A surface Si atom (bonded to 3 Si, and to O of the adsorbate; 0.5 Å below the adsorbate-free surface's top heavy atom) beside intact adsorbed Cr(CO)6 on bare Si(100) slab with p(2×2) dimer buckling (θ = 0.85 nm⁻²) was studied in r2SCAN on r2SCAN+rVV10 geometries, where its net Bader charge of the silicon atom in the ground state equals 0.40 e and its QTAIM charge of Si in the presence of the core hole, including the hole's charge equals -0.51 e.

Within DFT (PBEsol), hafnium diantimonide [P4/nmm] (r2SCAN-relaxed structure) is found to have an areal ballistic conductance for transport normal to the (001) plane of 0.217 ×10¹⁵ S/m², an areal ballistic conductance for transport normal to the (100) plane of 0.494 ×10¹⁵ S/m², an areal ballistic conductance for transport normal to the (110) plane of 0.452 ×10¹⁵ S/m², an areal ballistic conductance for transport normal to the (101) plane of 0.456 ×10¹⁵ S/m² and an areal ballistic conductance for transport normal to the (111) plane of 0.438 ×10¹⁵ S/m².

the reaction Ni(tmeda)Cl2* + H* → Ni(tmeda)Cl* + HCl* on Ni-terminated δ-Ni2Si(100) (axes b < a < c) (tmeda: tetramethylethylenediamine) was studied in rev-vdW-DF2 (remark: this method missed its lab check; only an estimate, as no saddle converged), where its Ea relative to separately adsorbed reactants equals 1.07 eV.

Within HSE06 on r2SCAN geometries, an O atom (bonded to 3 In and 1 Ga; 3.06 Å from the defect) at an O vacancy (charge 0; the missing O was bonded to 2 In and 1 Ga; nearest metals Ga at 1.8 Å, In at 2.1 Å, In at 2.6 Å, In at 3.1 Å and In at 3.2 Å) in In-Ga-Zn oxide (amorphous, 10:1:1 metal atomic ratio) (remark: such values missed their lab check; a learned potential made the glass; it may ionize in a larger cell) is found to have a ¹⁷O quadrupole coupling C_Q (eQV_zz/h) of 3.57 MHz.

Within a collision-limit estimate on r2SCAN-D4//PBE0-D3(BJ) with Lindemann falloff, the gas-phase reaction TaH3Cp2 → TaH2Cp2 + H (remark: not checked against measurements) is found to have a log k upper limit (base 10, k in s⁻¹) at 300 °C and 100 Pa N2 of -7.0.

One CO2 molecule in SiO2 glass of ordinary density modelled by the bond-switching method (in the ring of 7 Si and 7 O atoms forming one cell's bottleneck, centred 2.5 Å from the nearest atom of the undisturbed network, closest approach 2.49 Å (O to O)) was studied in rev-vdW-DF2 on r2SCAN+rVV10 geometries (remark: not checked against measurements; the glass is a bond-switching model), where its permeation energy barrier ΔE_perm (top of the easiest pathway through the glass, with the free gas as zero) equals 0.62 eV and its diffusion barrier (highest point on the lowest-barrier path through the glass, relative to the lowest-energy site) equals 1.05 eV.

The 90-degree Shockley partial in boron phosphide [F-43m] (Burgers vector 1/6⟨112⟩, line along ⟨110⟩, glide plane (111), core structure: glide set, with the single-period reconstruction, dipole array with cores 16 Å apart) was studied in HSE06 on r2SCAN geometries (remark: this method missed its lab check; the cell has little or no gap, so it may not be converged; an electronic state is unsure), where its energy of the highest occupied state above the bulk valence band maximum, taken over both cores, for a bulk band gap of 1.96 eV equals 0.12 eV and its lowest unoccupied level relative to the bulk VBM (over both cores, bulk band gap 1.96 eV) equals 0.18 eV.

Within r2SCAN meta-GGA, As substitution for Si at the (131) TB of C54 TiSi2 (one solute atom per 0.73 nm², Miller indices for the setting with short a, intermediate b and long c) (remark: not checked against measurements) is found to have a lowest segregation energy, referenced to a substitutional site in bulk TiSi2 (negative values favour segregation) of -0.02 eV.

O-vacancy defect near the interface between Si4O5N2 and Si(001) (0.3 Å into the amorphous Si4O5N2 from interface 1, total charge 0, reaction: Si-Si + NH3 → Si-NH2 + H-Si) was studied in r2SCAN meta-GGA (remark: one path at one site in one model; an end point may not be fully relaxed; not checked against measurements), where its energy of the reaction-path starting point relative to the neutral site and NH3 at infinite separation equals -0.21 eV and its formation energy of the final state from the neutral site and gas-phase NH3 equals -0.91 eV.

The reaction Hf(NMe2)4 → C8H23HfN4* + H* (by C-H scission; Hf(NMe2)4 = tetrakis(dimethylamido)hafnium) at a full inhibitor layer of benzotriazole (bound by benzotriazole → C6H5N3*; 2.0 per nm²) on bare (110) face of tungsten (10 Pa gas pressure, 1.48 nm² cell) was studied in transition-state theory on rev-vdW-DF2//r2SCAN+rVV10 (remark: not checked against measurements; with estimated vibrations), where its log10(k/s⁻¹) from the adsorbed state at 250 °C equals 2.2.

The reaction Si-CH3 + HCl → Si-Cl + CH4 of one molecule with one Si-CH3 bond in low-k organosilicate glass (SiCOH) with a 1:3 CH3:Si ratio (Si30C10O55H30 supercell) (avg. over 3 typical bond sites) was studied in PBE0-D3(BJ) on r2SCAN+rVV10 geometries (remark: barely checked against measurements; the glass is a bond-switching model; probably about 0.2 eV too low, to judge by coupled cluster on molecules), where its ΔE‡ (relative to the separated gas molecule and glass) equals 1.82 eV and its Ea (from the molecule's lowest state next to the bond) equals 2.06 eV.

Within HSE06 hybrid DFT, a Na-for-Si substitution (Na_Si) in 4H-silicon carbide (Wyckoff 2a site, 4-fold coordinated by C, mean neighbour distance 1.88 Å) is found to have a nearest-neighbour Na–C distance, charge state +1 of 2.22 Å, an off-center displacement of Na (charge state +1) of 0.04 Å, a nearest-neighbour Na–C distance, charge state 0 of 2.20 Å, an off-center displacement of Na (charge state 0) of 0.06 Å, a nearest-neighbour Na–C distance, charge state -1 of 2.19 Å and an off-center displacement of Na (charge state -1) of 0.09 Å.